Computed values

Task: estimate the HISS result for a Na_Hf center in monoclinic hafnia (spin magnetic moments of 0 and 1 μB in charge states -1 and -2, respectively) (remark: one charge is never the lowest (negative U); such values missed their lab check).
Answer: Franck–Condon relaxation energy in charge state -2 after a vertical transition from charge state -1 4.95 eV

Task: estimate the HISS result for a Sb_Ga center in wurtzite gallium(III) nitride (spin magnetic moments of 1 and 0 μB in charge states +1 and 0, respectively) (remark: such values missed their lab check).
Answer: Franck–Condon relaxation energy in charge state +1 after a vertical transition from charge state 0 1.53 eV and Franck–Condon relaxation energy in charge state 0 after a vertical transition from charge state +1 0.95 eV

Task: estimate the HSE06 result for a nearest-neighbor Hᵢ–Fᵢ pair in α-quartz silicon dioxide [P3₂21] (spin magnetic moments of 1 and 0 μB in charge states -1 and -2, respectively) (remark: one charge is never the lowest (negative U); the pair isn't bound at some charges; such values missed their lab check).
Answer: Franck–Condon relaxation energy in charge state -1 after a vertical transition from charge state -2 1.98 eV, dimensionless Huang–Rhys coupling constant S for the defect relaxing in charge state -1 from its charge -2 geometry 56, ħΩ (charge -1, -1/-2 configuration coordinate) 31 meV, Franck–Condon relaxation energy in charge state -2 after a vertical transition from charge state -1 2.47 eV, dimensionless Huang–Rhys coupling constant S for the defect relaxing in charge state -2 from its charge -1 geometry 43 and ħΩ (charge -2, -1/-2 configuration coordinate) 54 meV

Q: What does HSE06 give for Li on In's site in bixbyite In2O3 [Ia-3] (on the In site with 6 O neighbours at a mean 2.19 Å, net spin 1 μB at charge +1 and 0 μB at charge 0) (remark: the same atoms are lower as another defect; such values missed their lab check)?
A: The Franck–Condon relaxation energy in charge state +1 after a vertical transition from charge state 0 is 0.57 eV, the dimensionless Huang–Rhys coupling constant S for the defect relaxing in charge state +1 from its charge 0 geometry is 16, the ħΩ (charge +1, +1/0 configuration coordinate) is 28 meV, the Franck–Condon relaxation energy in charge state 0 after a vertical transition from charge state +1 is 1.13 eV, the dimensionless Huang–Rhys coupling constant S for the defect relaxing in charge state 0 from its charge +1 geometry is 34 and the ħΩ (charge 0, +1/0 configuration coordinate) is 29 meV.

Q: What does HISS give for interstitial Mn in zinc-blende SiGe [F-43m] (an ordered alloy, net spin 5 μB at charge +2 and 4 μB at charge +1) (remark: such values missed their lab check)?
A: The Franck–Condon relaxation energy in charge state +2 after a vertical transition from charge state +1 is 0.11 eV, the dimensionless Huang–Rhys coupling constant S for the defect relaxing in charge state +2 from its charge +1 geometry is 5.1, the ħΩ (charge +2, +2/+1 configuration coordinate) is 22 meV, the Franck–Condon relaxation energy in charge state +1 after a vertical transition from charge state +2 is 0.10 eV, the dimensionless Huang–Rhys coupling constant S for the defect relaxing in charge state +1 from its charge +2 geometry is 4.3 and the ħΩ (charge +1, +2/+1 configuration coordinate) is 22 meV.

Task: estimate the HISS result for a nearest-neighbor Va_Zn–Va_O pair in IGZO (InGaZnO₄) [P2/m] (ordered cation arrangement, at the O site with 2 Ga and 2 Zn nearest neighbours, mean distance 1.99 Å, net magnetization 0 μB in charge state +2 and 1 μB in charge state +1, metastable structure in charge state +1) (remark: one charge is never the lowest (negative U); from an extrapolated curve; such values missed their lab check).
Answer: Franck–Condon relaxation energy in charge state +1 after a vertical transition from charge state +2 1.20 eV and dimensionless Huang–Rhys coupling constant S for the defect relaxing in charge state +1 from its charge +2 geometry 44

Q: What does DD-RSH-CAM give for interstitial Ru in In3AlAs4 [P-43m] (an ordered alloy) (remark: a lower state may be missing; unreliable, as a larger cell changes the relaxation energy greatly; this method missed its lab check on levels)?
A: The reorganisation energy λ for hole capture by a centre of charge 0 is 0.24 eV and the mean phonon energy of the q → q + 1 hole-capture transition with q = 0 is 19 meV.

Q: What does DD-r²SCAN give for a Si_Zr center in monoclinic zirconium dioxide [P2₁/c] (spin state with total moment 0 μB for defect charge 0 and 1 μB for defect charge -1, metastable form of the defect at charge -1) (remark: such values missed their lab check)?
A: The Franck–Condon relaxation energy in charge state 0 after a vertical transition from charge state -1 is 0.95 eV, the dimensionless Huang–Rhys coupling constant S for the defect relaxing in charge state 0 from its charge -1 geometry is 21, the ħΩ (charge 0, 0/-1 configuration coordinate) is 38 meV and the ħΩ (charge -1, 0/-1 configuration coordinate) is 37 meV.